{"formula": "RbKSe5", "sg": "Cm", "xc": "HSE", "computed band gap [eV]": 1.5}